Calculations on EuPdGe3 (I4mm) with DFT-HSE06 yield a largest spin moment on one atom of 6.944 μB.